Simulation summary

Q: What does DFT-HSE06 give for a neutral Pd vacancy (6-fold site) in Y3Pd4Ga4 in C2/m (33-atom cell) (remark: doubtful: the average over energy may be far from the value at the Fermi level itself, and can even change the other way)?
A: The DOS near E_F (about ±0.4 eV) is 0.454 states/eV per atom.

Task: estimate the DFT-HSE06 result for the neutral nitrogen vacancy (site 2 of 2) in In6N2P3Sb in Pm (24-atom supercell).
Answer: DOS near E_F (about ±0.4 eV) 0.144 states/eV per atom